BaCrN3 (space group Cmcm)
functional: r2SCAN + spin-orbit coupling
spin magnetisation: 0.15 T

US4I (space group #2)
functional: r2SCAN+rVV10
principal component of the electric field gradient at the iodine site: 40.7 ×10²¹ V/m²
EFG asymmetry (I): 0.31
magnitude of the I quadrupole coupling constant: 678 MHz
highest nuclear quadrupole resonance frequency of iodine: 200 MHz

Na2BaAg2Sb2 (space group #166)
functional: r2SCAN+rVV10
magnitude of the Ba quadrupole coupling constant: 0.638 MHz
highest nuclear quadrupole resonance frequency of barium: 0.319 MHz
principal component of the electric field gradient at the silver site: 16.3 ×10²¹ V/m²
EFG asymmetry (Ag): 0.00
principal component of the electric field gradient at the antimony site: -10.0 ×10²¹ V/m²
EFG asymmetry (Sb): 0.00

Pb2MnInBr8 (space group P2/m)
functional: HSE06
theoretical bandgap energy: 0.3 eV